Computed values

* BiNiO6Sr2 [No. 87]: r2SCAN+U second-order elastic constant C16 -13.5 GPa